Compound & System & Functional & Remark & Result \\
\hline
bilayer GaS (parallel, AbbA BccB → AbbA CaaC sliding) & anion sites in capitals, lowest plane first, at a biaxial strain of -4% & rev-vdW-DF2 & not checked against measurements; this method probably binds layers somewhat too strongly & interlayer binding energy 16.46 meV/Å²; sliding barrier 10.76 meV per unit cell; sliding barrier per area 1.040 meV/Å² \\
aqueous [Ti(C₆H₅O₃)(OH)(H₂O)₃]²⁺ ion & distorted octahedral, singlet, ligand bound by 1 carbonyl O and 1 phenolic O; ligand, in any protonation state: maltolate & ωB97M-V/SMD//B3LYP-D4 with no outer waters & - & Wiberg bond order from Ti to the ligand's phenolic O 0.87; Wiberg bond order from Ti to the ligand's carbonyl O 0.43; Wiberg bond order from Ti to hydroxide 1.28; lowest Wiberg bond order from Ti to water 0.38; highest Wiberg bond order from Ti to water 0.41 \\
amorphous InGaZnO₄ with 6.9 OH/nm² & band of the bend of OH bonded to Ga and In (mixed with the C-C stretch of CH3 bonded to C; the higher in wavenumber of 2 such; 2 modes per cell) at the reacting site after the step O-H* + Si(OEt)4 → O-Si(OEt)3* + EtOH, 1.2 nm² surface cell & r2SCAN+rVV10 & one small patch, and a learned potential made the glass; the product may have lower forms & share of the named motion in the band 43 % \\
amorphous In-Ga-Zn oxide (In:Ga:Zn = 1:3:6) & O atom (bonded to 1 Ga and 3 Zn; to 1 Ga and 2 Zn without the defect; 3.35 Å from the defect) at interstitial H (charge +1; as a hydroxyl; nearest metals Zn at 2.3 Å, Zn at 2.4 Å, Zn at 2.5 Å, Zn at 2.6 Å and In at 2.8 Å) & HSE06 on r2SCAN geometries & such values missed their lab check; a learned potential made the glass; includes a lasting rearrangement of the glass & quadrupole coupling C_Q of ¹⁷O 2.62 MHz \\
an O vacancy near the interface of amorphous Al2O3 on amorphous SiO2 & 5.2 Å into the amorphous Al2O3 from interface 1, total charge 0, reaction: among the atoms of the O vacancy + H2, a step that breaks Al-O, Al-H, Al-H, Al-O, Al-H and Al-O and forms Al-O, Al-O, Al-O and Al-H & DFT-HSE06 & one path at one site in one model; the products have a lower arrangement; the end differs between HSE06 and r2SCAN; not checked against measurements & energy of the final state relative to the neutral site alone and H2 in the gas -1.05 eV \\
bimolecular gas-phase exchange ReCl₅ + Zn(C₂H₅)₂ → Re(C₂H₅)Cl₄ + Zn(C₂H₅)Cl & - & ωB97X-D3(BJ) (ωB97X-V for some structures) & - & reaction entropy at 298 K and 1 bar -1.0 J/(mol K); zero-point contribution to the reaction enthalpy 2.2 kJ/mol \\
2H-WSe2 (P63/mmc) with Ge on 2.08% of the Se sites (6.7×10²⁰ cm⁻³) & bulk layered crystal, periodic array of neutral dopants, at the undoped r2SCAN+rVV10 lattice, no spin-orbit coupling & r2SCAN on r2SCAN+rVV10 geometries & not checked against measurements; one dopant per cell can't show mixed charge states & number of free carriers per dopant in the host's bands 0.00 \\
H-terminated Ge(111) (one H per top Ge atom) with 7.2 H per nm² replaced by Cl & reaction H(surface) + HCl(g) → Cl(surface) + H2(g), 1.25 nm² supercell & HSE06//r2SCAN+rVV10 & r2SCAN+rVV10 missed its lab check on metals & mean reaction energy (from zero up to this coverage) -0.40 eV; mean reaction energy (from 4.8 per nm² up to this coverage) -0.28 eV \\